Simulation summary

- N substituting for O in a stack of a-HfO2 and a-SiO2 between TiN(001) electrodes, with 1.7 extra O per nm², 9.2 Å from the electrode's outer plane at interface 2 (with the amorphous SiO2) and 1.6 Å from the boundary between the oxides, in the amorphous SiO2, at a site bonded to 2 Si, 8.6×10¹³ per cm²: r2SCAN meta-GGA (remark: one site in one model) q at EF of the electrode -1 e, Bader electron transfer from the defect to the electrode -0.43, net Bader charge of the N atom -2.26 e, shortest bond length of the N atom, to Si 1.690 angstrom